Computed values

Task: estimate the r2SCAN result for Sc3CAs (space group Cmcm).
Answer: DOS within ~0.2 eV of E_F 0.703 states/eV per atom